Computed values

B2GP-PLYP-D3(BJ)//ωB97X-D3(BJ) gives vapor-phase TiF(OH)₃ splitting into neutral TiF(OH)₂ and OH fragments (remark: not checked against measurements) a BDE at 0 K of 4.54 eV.
r²SCAN-D4//ωB97X-D3(BJ) predicts that the gas-phase dissociative electron attachment e⁻ + Mo(NtBu)Cl → MoCl⁻ + NtBu (remark: not checked against measurements; a ground state's spin is unsure) has a reaction threshold energy from thermochemistry at 0 K of 3.38 eV.
CCSD(T) with measured sublimation enthalpies and rev-vdW-DF2's formation energy of the solid predicts that the reaction 3 IrF6(g) + 19/2 SiH3N(CH3)2(g) → Ir3Si5(s) + 9/2 SiF4(g) + 19/2 HN(CH3)2(g) + 19/2 H2(g) has a ΔH(298 K) of reaction of -51.28 eV.
transition-state theory on optB88-vdW//r²SCAN+rVV10 predicts that the reaction [C6H17N2Si]* + Ru(dmbd)(CO)3 → [C6H17N2Si]Ru(dmbd)(CO)2* + CO (Ru(dmbd)(CO)3 = tricarbonyl(2,3-dimethylbutadiene)ruthenium) at a full inhibitor layer of bis(dimethylamino)dimethylsilane (bound by SiMe2(NMe2)2 → SiC6H17N2* + ½ H2; 1.9 per nm²) on clean (0001) surface of ruthenium (10 Pa gas pressure, 1.57 nm² cell) (remark: not checked against measurements; an unconfirmed saddle; with estimated vibrations) has a log k (base 10, k in s⁻¹) for the surface reaction from the adsorbed state at 250 °C of -2.9.
r²SCAN+rVV10 gives a gain peak (mostly the scissor of PH2 bonded to Ge) in the infrared difference spectrum (after less before, reacting groups only, field normal to the surface, 20 cm-1 line width) of the step PH3(g) → PH2* + H* (at the two atoms of one dimer (bare Ge and bare Ge)) on clean Si(001)-2×1 (2.4 nm² cell) (remark: not checked against measurements; this method's intensities are noisy on Si and Ge, and weak ones by twofold or more; the product may have lower forms) an IR band strength gained per cell, quoted for a single line with the same peak height of 1.1 km/mol.
rev-vdW-DF2//r²SCAN+rVV10 gives the etch step (*O)3Si(CH3) + HCl(g) → (*O)3SiCl + CH4(g) (HCl replacing CH3) on low-cristobalite SiO₂(101) carrying 4.9 single silanol (≡Si–OH) sites per nm² (1.63 nm² supercell) (remark: not checked against measurements) an adsorption energy E_ads before reaction (negative = exothermic) of -0.36 eV, a ΣE(isolated products) − ΣE(isolated reactants) of -0.80 eV, a rxn energy (sep. reactants → sep. products, best site found) of -0.90 eV, a reaction energy before product desorption (relative to isolated reactants) of -0.92 eV and an energy required to desorb the volatile reaction product of 0.13 eV.
a collision-limit estimate on ωB97M(2)//PBE0-D3(BJ) predicts that the gas-phase reaction Ta(CF3)Cl4 → Ta(CF3)Cl3 + Cl (remark: not checked against measurements) has a log10 k∞ (s⁻¹), upper bound, 200 °C of -22.7, a log10 k∞ (s⁻¹), upper bound, 300 °C of -15.8 and a log10 k∞ (s⁻¹), upper bound, 400 °C of -10.9.
HSE06 ΔSCF on r²SCAN geometries predicts that an O atom (of a hydroxyl; neighbours Ga at 1.99 Å (which has 5 O), Ga at 2.02 Å (4 O), In at 2.43 Å (5 O); H at 0.971 Å; 0.97 Å from the defect) at an O vacancy holding two H (charge +2; as one H on metal and a hydroxyl; the missing O was bonded to 2 In, 1 Ga and 1 Zn; nearest metals Ga at 1.7 Å, In at 2.2 Å, Zn at 2.6 Å, In at 2.7 Å and Ga at 3.7 Å) in amorphous phase of In-Ga-Zn-O with 1:3:2 cation stoichiometry (remark: a learned potential made the glass; without the cell's charged background, about 0.2 eV higher per unit of positive charge) has an O 1s XPS binding energy shift vs. the mean over O atoms in the defect-free film of 2.38 eV.
RPBE//rev-vdW-DF2 gives SiF₂I₂ on the Si-terminated (111) surface of C54-phase TiSi₂ (remark: the same calculation in rev-vdW-DF2 missed its lab check) a ΔE_ads (negative for stable adsorption) of 0.23 eV and a formation energy relative to HF(g), SiH₄(g), HI(g) and H₂(g) of -3.14 eV.
r²SCAN-D4//ωB97X-D3(BJ) predicts that the reaction AsF₂Cl(g) → AsF₂(g) + Cl(g) (remark: not checked against measurements) has a BDE at 0 K of 3.53 eV.
r²SCAN + Boltzmann transport with a constant mean free path predicts that body-centered cubic rubidium (relaxed using the r2SCAN functional) (remark: not checked against measurements) has a [ρ(B) − ρ(0)]/ρ(0) (orbital, B ⊥ J, mean of three axes, Bλ = 100 T nm) of 0.00 %, a [ρ(B) − ρ(0)]/ρ(0) (orbital, B ⊥ J, mean of three axes, Bλ = 1000 T nm) of 0.013 %, an orbital Δρ/ρ (B ∥ I, three-axis average, Bℓ = 100 T nm) of 0.00 % and an orbital Δρ/ρ (B ∥ I, three-axis average, Bℓ = 1000 T nm) of 0.006 %.
r²SCAN+rVV10 with HSE06 band edges predicts that P on B's site in h-BN in P63/mmc (remark: an unsure finite-size correction; the host's gap may be too narrow) has a (+/2+) level relative to the valence band maximum of 1.23 eV and a (+/2+) level's depth below the conduction band minimum of 4.29 eV.
r²SCAN ΔSCF on r²SCAN+rVV10 geometries predicts that an O atom (bonded to H and C, and to Rh of the surface; donating an H bond to O) of intact adsorbed acetylacetone (enol) on pristine rhodium (111) substrate (adsorption density 1.01 nm⁻²) (remark: not checked against measurements) has a core-level O 1s binding-energy shift (relative to O bonded to H and C in gaseous Hacac, after adding the adsorbate-free surface's work function) of -1.36 eV, an initial-state part of the O 1s shift (relative to O bonded to H and C in gaseous Hacac, after adding the adsorbate-free surface's work function) of 1.51 eV and a final-state (screening) part of the O 1s shift (relative to O bonded to H and C in gaseous Hacac, after adding the adsorbate-free surface's work function) of -2.87 eV.
r2SCAN gives B migration by the vacancy mechanism in rock-salt TiC in Fm-3m (path: the lowest for long-range travel, on C's site, paired with a vacancy of C) (remark: not checked against measurements) an E_mig of 2.33 eV.
PBEsol predicts that the band of the Ge-H stretch of GeH bonded to three Ge (3 modes per cell) at the reacting site after the step Si2H6(g) → Si2H5* + H* (at two bonded surface atoms (bare Ge and bare Ge)) on Ge(110) surface with all other sites capped by H (1.4 nm² supercell) (remark: the product may have lower forms) has a bond length averaged over the stretching bonds of 1.553 Å.
r²SCAN+rVV10 predicts that MoO2Cl2 adsorbed on a free sheet of graphene (coverage 0.77 per nm², intact) (remark: not checked against measurements) has a binding energy to the surface (negative if bound) of -0.39 eV.
LAK on r²SCAN geometries predicts that an In atom (neighbours O at 2.06, 2.08, 2.18 and 2.25 Å; nearest metal In at 3.05 Å; 1.88 Å from the defect) at an O vacancy (charge +1; the missing O was bonded to 2 In and 1 Ga; nearest metals In at 1.9 Å, In at 2.2 Å, Ga at 2.9 Å, Ga at 3.2 Å and Zn at 3.2 Å) in a-InGaZnO₄ (low density, 5.53 g/cc) (remark: a learned potential made the glass; this form is never the stable one in HSE06) has a s-orbital spin population in the atom's PAW sphere of 0.055 electrons, a p contribution to the atom's net spin in its projector augmented-wave (PAW) sphere of 0.068 electrons and a d-orbital spin population in the atom's PAW sphere of 0.010 electrons.
PBE0-D3(BJ) gives the gas-phase reaction Ag(hfac)(thf) → Ag(hfac) + THF (hfac: hexafluoroacetylacetonato, thf: tetrahydrofuran) a R(Ag-O_LG) in the reactant, LG = leaving group of 2.242 Å, a total Wiberg-Mayer bond order to the leaving ligand of 0.19, a relaxed force constant (1/compliance constant) of the scissile bond of 67 N/m, a Bader fragment charge of the leaving ligand before dissociation of 0.09 e and an electronic dissociation energy with fragments kept at their geometries in the reactant of 91 kJ mol⁻¹.
B2GP-PLYP-D3(BJ)//ωB97X-D3(BJ) gives gaseous PO(OH) (name: hydroxooxophosphorus) (remark: not checked against measurements) a vertical IE of 11.36 eV, an adiabatic ionisation potential (AIP) of 10.93 eV, an electron affinity E(optimized neutral) − E(optimized anion) of 0.30 eV and a first VDE of the corresponding monoanion of 0.55 eV.
r2SCAN gives an O atom (bonded to 3 Ga; 3.41 Å from the defect) at an O vacancy holding two H (charge 0; as two H on metals; the missing O was bonded to 3 Ga; nearest metals Ga at 1.6 Å, Ga at 1.8 Å, Ga at 2.7 Å, Ga at 2.8 Å and Ga at 3.4 Å) in amorphous Ga2O3 (remark: such values missed their lab check; a learned potential made the glass) a ¹⁷O NMR quadrupolar coupling parameter C_Q of 5.00 MHz and a quadrupolar asymmetry parameter ηQ of 0.49.
LAK on r²SCAN geometries predicts that an O atom (neighbours Ga at 1.90 Å (which has 4 O), Ga at 1.92 Å (4 O), In at 2.17 Å (3 O); 3.79 Å from the defect) at an O vacancy holding one H (charge 0; as H on metal; the missing O was bonded to 2 In and 1 Zn; nearest metals In at 1.8 Å, Zn at 2.0 Å, In at 2.2 Å, In at 3.5 Å and Ga at 3.5 Å) in amorphous phase of In-Ga-Zn-O with 4:2:3 cation stoichiometry (remark: a learned potential made the glass; it may ionize in a larger cell; this form is never the stable one in HSE06) has a s-orbital spin population in the atom's PAW sphere of 0.004 electrons and a p contribution to the atom's net spin in its projector augmented-wave (PAW) sphere of 0.041 electrons.
r²SCAN with half a core hole predicts that an O atom (of a hydroxyl; neighbours Ga at 1.85 Å (which has 5 O), Ga at 2.04 Å (5 O); H at 0.982 Å; 0.98 Å from the defect) at interstitial H (charge +1; as a hydroxyl; nearest metals Zn at 2.4 Å, Ga at 2.4 Å, Ga at 2.5 Å, Ga at 2.5 Å and Zn at 2.6 Å) in amorphous phase of In-Ga-Zn-O with 1:3:6 cation stoichiometry (1 eV broadening applied, energy calibrant: measured ZnO peak) (remark: not checked against measurements; a learned potential made the glass; includes a lasting rearrangement of the glass) has a cross section at the 1st of 2 maxima in the O K-edge NEXAFS spectrum of 0.73 Mb and a cross section at the 2nd of 2 maxima in the O K-edge NEXAFS of 1.80 Mb.
r²SCAN+rVV10//rev-vdW-DF2 gives the surface reaction C₂H₄(ads) → CH₂CH(ads) + H(ads) on Al/Sc-terminated Al₃Sc(111) initially covered with 13.8 N adatoms per nm² (1.16 nm² surface supercell) (remark: not checked against measurements; the surface itself rearranges; the layer rearranges into a lower form than its reference; the layer rearranges into a higher form than its reference, and a lower one may exist; the layer has a lower arrangement that the search missed; the layer is metastable) a ΔE_rxn (species adsorbed separately) of -0.01 eV.
r²SCAN+rVV10 gives a shorted capacitor of polar (Pca21) HfO2 (001) between Re(0001) electrodes (8 cation planes thick, hcp Re strained to fit the film, abrupt single-domain model, polarization counted from cubic fluorite, planes counted from the interface that the polarization points away from) (remark: not checked against measurements; the electrode is strained by up to 5.3%) a mean Bader charge per cation in cation plane 7 of 2.65 e and a mean Bader charge per cation in cation plane 8 of 2.35 e.
transition-state theory on RPBE with r²SCAN+rVV10's prefactor gives Pt_1 on Al(111) (remark: the same calculation in r2SCAN+rVV10 missed its lab check on barriers) a single-path hopping rate in the most favourable direction at 25 °C of 4.7e+10 s⁻¹ and a single-path hopping rate in the most favourable direction at 100 °C of 1e+11 s⁻¹.
HSE06 gives interstitial H near the interface of SiO2 on the polar faces of 4H-SiC (4.7 Å into the 4H-SiC from interface 2, the C face, (000-1), of 4H-SiC against SiO2, bonded to 1 C + 1 Si at charge +1, bonded to 3 Si at charge -1) (remark: one site in one model) a net spin magnetic moment in charge state +1 of 0.00 Bohr magnetons, a minimum bond length at the H atom (H–C bond), charge state +1 of 1.111 Å and an IAO atomic charge of H for the defect in charge state +1 of 0.26 e.
r2SCAN gives the polar Pca2₁ phase of ZrO₂ with 3.12 cat.% Ba and compensating vacancies on 1.56% of O sites ((001) film, -2% biaxial strain, Zr₃₁BaO₆₃ SQS cell, homogeneous polarization switching with polar and spacer layers interchanged) (remark: not checked against measurements) a ferroelectric switching barrier of 62.8 meV per formula unit, an E_reversed − E_initial (dopants fixed in place) of 36.1 meV per formula unit and a Ps = ΔP/2 along the c axis of 53.5 μC/cm².
ωB97X-D3(BJ) predicts that an intermediate of the gas-phase protolysis Pt(MeCp)(CH3)3 + HCl → Pt(MeCp)(CH3)2Cl + CH4 (multiplicity = 1, with the newly formed H-C bond, the pre-existing Pt-C bond and no other reacting bond) has a scissile Pt–C bond distance of 2.47 Å, a bond order (Mayer) of the Pt–C bond broken on going from reactants to products of 0.38, a scissile H–Cl bond distance of 2.29 Å, a bond order (Mayer) of the H–Cl bond broken on going from reactants to products of 0.16, a r_Pt–Cl (bond formed during the reaction) of 3.40 Å and a Pt–Cl Mayer BO (bond made in the reaction) of 0.20.
optB88-vdW//rev-vdW-DF2 gives the reaction Al(N(CH3)2)(iPr-amd)* → Al(N(CH3)2)* + iPr-amd* on Al/Ni-terminated NiAl(110) (iPr-amd: N,N'-diisopropylacetamidinate) (remark: this method puts whole depositions too far uphill) a ΔE_rxn (species adsorbed separately) of 1.06 eV.
HSE06 on r²SCAN geometries gives the APB on (112) in gallium nitride (GaN) in F-43m (after in-plane rigid-body translation from the ideal structure, average of two inequivalent boundaries) (remark: not checked against measurements; the two boundaries charge each other, so it depends on their spacing) a fault energy per unit area of 4084 mJ/m².
transition-state theory on r²SCAN+rVV10 predicts that the reaction Ru(tmm)(CO)3 → Ru(tmm)(CO)2* + CO (Ru(tmm)(CO)3 = tricarbonyl(trimethylenemethane)ruthenium) at a full inhibitor layer of dichlorodimethylsilane (bound by SiMe2Cl2 + H* → SiC2H6Cl* + HCl; 2.6 per nm²), less one molecule per cell, on a-Si₃N₄ surface bearing 4.3 NH₂ groups and 4.3 NH groups per nm² (10 Pa gas pressure, 1.16 nm² cell) (remark: not checked against measurements; an unconfirmed saddle; its edge-sharing tetrahedra may be unusually reactive; one patch of a glass that a learned potential made; the slab has a lower form; with estimated vibrations) has a log10(r_net / s⁻¹) per site at 150 °C, competing reactions neglected of -16.1, a log10(r_net / s⁻¹) per site at 250 °C, competing reactions neglected of -13.1 and a log10(r_net / s⁻¹) per site at 350 °C, competing reactions neglected of -11.0.
harmonic transition-state theory on rev-vdW-DF2 predicts that the reaction TaH3(Cp)* → TaH2(Cp)* + H* on Si-terminated TaSi2(10-12) (remark: this method missed its lab check on barriers; the surface itself rearranges) has a lg(k_fwd/s⁻¹) at 200 °C of 9.7, a lg(k_fwd/s⁻¹) at 300 °C of 10.3, a lg(k_fwd/s⁻¹) at 400 °C of 10.8 and a log10(k_rev/s⁻¹) at 300 °C, per site at unit coverages of 5.2.